Computed values

Within rev-vdW-DF2//r2SCAN+rVV10, the reaction O-Zr(NEtMe)3* + H2S → O-Zr(NEtMe)2(SH)* + HNEtMe (co-reactant's ligand exchange; following O-H* + Zr(NEtMe)4 → O-Zr(NEtMe)3* + HNEtMe; the grafted Zr is bonded to one O and one OH of the surface) on α-cristobalite SiO2(101) with 4.9 single silanols per nm² (1.63 nm² cell) (remark: r2SCAN+rVV10 missed its lab check on barriers) is found to have an activation energy from an intermediate of 0.50 eV, a ΔE‡ relative to separated reactants of -0.16 eV, a reverse barrier from an intermediate of 1.16 eV and an overall kinetic barrier (largest E_later − E_earlier over all pairs of states, counting desorption) of 1.13 eV.